Calculated properties

With r2SCAN, we obtain for Ti$_2$Ge in P4/nmm a shear modulus of 63 GPa and a Young's modulus of 163 GPa.

With r2SCAN, we obtain for K5Pt2H2S4O12Cl4F in Cm a net magnetization of 0.00 μ_B/atom.

With r2SCAN, we obtain for LuMn$_{23}$Co$_{24}$ in I4/mmm a largest atomic magnetic moment of 3.14 μB, a μ$_{0M}$ of 1.95 T, a Fermi-level spin polarization magnitude of 79 % and an energy by which FM order is favored over the best competing order of 10 meV per magnetic atom.

With HSE06, we obtain for Hf2B2O7 in Pnma a total (electronic + ionic) dielectric constant of 13.4.

Calculations on SnICl in Pnma with HSE06+D3 yield a formation enthalpy of -0.86 eV per atom.

With r2SCAN, we obtain for AlV2O4 in Fd-3m a bulk modulus K of 217 GPa.

Calculations on a (01$\bar{1}$2)-oriented surface of TiNi$_3$Al$_2$ in P$\bar{3}$m1 with the study of adsorption in HSE06 (starting from r2SCAN's structures) yield a DFT-HSE06 adsorption energy of atomic hydrogen of -1.03 eV, a DFT-HSE06 adsorption energy of atomic nitrogen of -1.90 eV and a hydrogen adsorption energy minus nitrogen adsorption energy with the HSE06 hybrid functional of 0.87 eV.

Calculations on Zn$_{37}$Mn$_2$PtTe$_{40}$ in Pm with r2SCAN+rVV10 yield a cell volume per atom of 28.2 Å^3/atom.

Calculations on Zr$_4$InC$_3$ in P6$_3$/mmc with r2SCAN yield a net magnetization of 0.00 μ_B/atom.

Calculations on Y$_8$O$_7$(O$_2$)$_5$ in P$\bar{1}$ with r2SCAN+rVV10 yield a weighted surface energy of the Wulff shape of 1.05 J m⁻², a Wulff area fraction of the main facet family of 53 %, a Wulff shape flatness of 1.96, an elongation ratio of the Wulff shape of 1.28, a sphericity of the Wulff shape of 0.77 and an energy of formation of a 5 nm nanocrystal of -3.005 eV per atom.

Calculations on Co$_{23}$OsPt$_8$ in Amm2 with r2SCAN yield a net magnetization of 1.47 μ_B/atom.

With G0W0 from r2SCAN, before the exciton, we obtain for α-PbO2-type stannic oxide a one-shot GW bandgap before subtracting the exciton binding energy of 3.70 eV.

Calculations on V$_3$WTe$_2$ in C2/m with PBEsol yield a formation enthalpy of -0.11 eV per atom.

Calculations on Ag2(AsF6)F in Fd-3m with r2SCAN+rVV10 yield a net magnetization of 0.00 μ_B/atom.

With r2SCANh, we obtain for Ag16AuTa15O48 in R-3 a calculated E$_{gap}$ of 2.07 eV.

With r2SCAN, we obtain for a (111)-oriented surface of iron monogermanide in P4/mmm a WF of 4.78 eV.

With RPA, on RPBE's structures, we obtain for a (110)-oriented surface of full-Heusler Ni$_2$NbSn (sites: 1) a RPA adsorption energy of H of -0.76 eV.

With r2SCAN, we obtain for KSrPtIrO6 in P21/m a bulk modulus K of 51 GPa.

With a learned potential, on a structure that the potential relaxed and DFT didn't, we obtain for Mo$_2$PdN in P6$_3$/mmc a V$_{MLIP}$ (MLIP-relaxed geometry, not DFT-relaxed) of 12.54 Å^3/atom, a formation energy from a machine-learning potential on its own relaxed structure without DFT relaxation of -0.171 eV per atom and a MLIP energy above competing phases (MLIP-relaxed structure, no DFT relaxation) of 135 meV per atom.

With r2SCAN+rVV10, we obtain for Ru$_2$TeS$_3$ in P2$_1$ a net magnetization of 0.00 μ_B/atom.

With the study of adsorption in HSE06 (starting from r2SCAN's structures), we obtain for a (001)-oriented surface of tetragonal zirconium oxide (slab: large) a DFT-HSE06 adsorption energy of atomic fluorine of 1.47 eV.

In experiments on Cr3C2 (Pnma), the formation enthalpy is -87.8 kJ/mol (orthorhombic, 298 K). With r2SCAN, we obtain for Cr3C2 in Pnma a formation enthalpy of 0.00 eV per atom.

Calculations on Ti$_3$TaNbC$_4$N in Cm with r2SCAN yield a shear modulus of 215 GPa and a Young's modulus of 517 GPa.

With r2SCAN+rVV10, we obtain for K6OS2 in P-62m a cell volume per atom of 25.7 Å^3/atom.